Calculated properties

Task: estimate the GGA-PBEsol result for H diffusion along the coincidence interface between Rh (111) and the N-terminated (0001) face of WC-type TaN (domain-matched at 16:13 surface unit cells, 13.9° twist, TaN carrying strains of 1.5% and 1.5%) (remark: the same calculation in r2SCAN missed its lab check; an idealized interface).
Answer: Arrhenius activation energy for diffusion along [-101], including any point-defect formation term 0.41 eV, Arrhenius activation energy for diffusion along [1-21], including any point-defect formation term 0.41 eV, activation energy in the easiest direction minus the bulk value -0.08 eV and segregation-corrected activation energy difference, Qgb + E_seg − Q_bulk (easiest direction) -0.12 eV

Task: estimate the GGA-PBEsol result for O diffusion along the Σ9 (221)[1-10] STGB in fcc Cu (remark: the same calculation in r2SCAN missed its lab check).
Answer: Arrhenius activation energy for diffusion along [1-10], including any point-defect formation term 0.13 eV, Arrhenius activation energy for diffusion along [11-4], including any point-defect formation term 1.09 eV, activation energy in the easiest direction minus the bulk value -0.45 eV and segregation-corrected activation energy difference, Qgb + E_seg − Q_bulk (easiest direction) -1.43 eV

Q: What does r²SCAN give for F diffusion along the Σ5 (210)[001] symmetric tilt grain boundary in bcc W (remark: this method missed its lab check)?
A: The Arrhenius activation energy for diffusion along [001], including any point-defect formation term is 0.81 eV, the Arrhenius activation energy for diffusion along [1-20], including any point-defect formation term is 2.29 eV, the activation energy in the easiest direction minus the bulk value is -0.15 eV and the segregation-corrected activation energy difference, Qgb + E_seg − Q_bulk (easiest direction) is -3.59 eV.

Task: estimate the GGA-PBEsol result for Cl diffusion along the coincidence interface of Cu(111) with N-terminated wurtzite AlN(000-1) (domain-matched at 13:9 surface unit cells, 13.9° twist, AlN carrying strains of -2.2% and -2.2%) (remark: the same calculation in r2SCAN missed its lab check; an idealized interface; the cell's two interfaces act on each other across the thin layer).
Answer: Arrhenius activation energy for diffusion along [-101], including any point-defect formation term 0.80 eV, Arrhenius activation energy for diffusion along [1-21], including any point-defect formation term 0.80 eV, activation energy in the easiest direction minus the bulk value -0.79 eV and segregation-corrected activation energy difference, Qgb + E_seg − Q_bulk (easiest direction) -2.39 eV